First-principles data

## monoclinic CsHf2Te4 (P2/m), (001) face
r2SCAN+rVV10 results
surface energy: 0.2 J/m²